Q: What does r2SCAN+rVV10 give for the (101) surface of TlSn2Br5 in I4/mcm?
A: The CO adsorption energy E_ads from the exchange-correlation functional used in this trial is -0.265 eV and the intramolecular bond distance in adsorbed CO is 1.126 angstrom.

Q: What does the study of a defect (r2SCAN+rVV10, against HSE06's band edges) give for a Cu interstitial defect in SnAg2Te2S in Cmc21?
A: The defect formation energy at mid-gap under the most favorable growth conditions is 0.74 eV and the ΔEf of the interstitial (EF at mid-gap, μ of the pure element) is 0.37 eV.

Task: estimate the DFT (r2SCAN) result for Ti4ZnN2 in P63/mmc (remark: the magnetic order is undecided).
Answer: maximum magnetic moment on an individual atom 0.22 μ_B, magnetisation μ0M 0.09 T, spin polarization ratio at the Fermi energy (absolute value) 7 % and ferromagnetic stabilization energy relative to the lowest competing magnetic order 2 meV per magnetic atom

Q: What does hybrid DFT (HSE06) give for SnCa6O8 in Fm-3m?
A: The calculated smallest direct gap is 4.94 eV, the crystallographic density Dx is 3.75 g cm⁻³ and the decomposition energy ΔEd (compound minus competing phases) is 3 meV per atom.

Q: What does DFT-PBEsol give for AlPtTi(10-13) surface in P63/mmc?
A: The electron work function is 4.26 eV.

Q: What does HSEsol give for AlGa8Be15Cu8Te32 in P-4?
A: The calculated energy gap is 0.00 eV.

Task: estimate the DFT (r2SCAN) result for Bi2Au(100) surface in Pa-3.
Answer: electron work function 4.00 eV

Q: What does DFT (r2SCAN) give for LiGdCu2Sb2 in P-3m1 (remark: the magnetic order is undecided)?
A: The net magnetic moment μ is 1.17 μB per atom.

Task: estimate the r2SCAN+rVV10 result for Ba3SeO6 in C2/m.
Answer: net magnetic moment μ 0.00 μB per atom

Task: estimate the DFT (r2SCAN) result for Ru2Mn2Cu3CaO12 in Pn-3.
Answer: atomic volume 9.8 A^3/atom

Q: What does the study of adsorption in HSE06 (starting from r2SCAN's structures) give for InLaSrO4(100) surface in Pca21 (slab: large) (remark: at this coverage)?
A: The energy of hydrogen adsorption with the Heyd–Scuseria–Ernzerhof (HSE06) functional is 0.68 eV.

Q: What does DFT (r2SCAN) give for Sn3Ti2 in Fmmm?
A: The calculated energy gap is 0.00 eV.

Task: estimate the DFT (r2SCAN) result for HgP in C2/m.
Answer: mh* along the heaviest direction 0.99 mₑ, vertical energy spacing from the valence band edge to the next band below 2.38 eV, minimum VB1–VB2 splitting over states near the VBM 0.38 eV and abs(Ev↑ − Ev↓) 0.00 eV

Task: estimate the DFT (r2SCAN) result for a neutral Ge vacancy in MnGe2Se4 in Pnma (Ge-rich limit).
Answer: defect formation energy 0.86 eV

Q: What does DFT (r2SCAN) give for Ti2Ga2O7 in P2/m?
A: The net magnetic moment μ is 0.00 μB per atom.

Q: What does r2SCAN+rVV10 give for V3Si2O8(001) surface in Cmce?
A: The E_surf is 2.31 J/m^2.